DFT results

the aqueous equilibrium [Ca(H2O)9]²⁺ + C2H4O7P2⁴⁻ ⇌ [Ca(C2H4O7P2)(H2O)4]²⁻ + 5 H2O (ligand, in any protonation state: 1-hydroxyethane-1,1-diphosphonate) was studied in PBE0-D3(BJ)/SMD//B3LYP-D4 with no outer waters (remark: the same calculation in ωB97M-V/SMD missed its lab check; the method's mean absolute error on like measurements is 8.8 log units), where its log10 of the binding constant at 25 °C equals 27.6. Within harmonic transition-state theory on optB88-vdW//rev-vdW-DF2, CpH(ads) → Cp(ads) + H(ads) on Ir(211) (remark: the same calculation in rev-vdW-DF2 missed its lab check on barriers) is found to have a log10 of the forward rate constant in s⁻¹ (200 °C) of 5.3, a log10 of the forward rate constant in s⁻¹ (300 °C) of 6.6, a log10 of the forward rate constant in s⁻¹ (400 °C) of 7.6, a log10 of the backward rate constant in s⁻¹ (300 °C, per site at unit coverages) of 3.7 and a log10 of the reaction probability per collision from the gas (300 °C) of 0.0. Within r²SCAN+rVV10, silicon-doped wurtzite AlN (6.25% of the cation sites) with 2.08% compensating cation vacancies (stress-free, Al44Si3N48 SQS supercell, one configuration) is found to have a longitudinal sound speed along c at open circuit of 11.09 km/s. Within r²SCAN+rVV10//rev-vdW-DF2, the elementary step cyclo[CCH(O)CH2CH2CCHCH2CH2]* + O* -> cyclo[CCH(O)CH2CH2CCHCH2CH]* + OH* on the Rh(111) surface (remark: the same calculation in rev-vdW-DF2 missed its lab check; only an estimate, as no saddle converged; the slab's lower magnetic state isn't used) is found to have an activation barrier from the separately adsorbed reactants of 1.21 eV.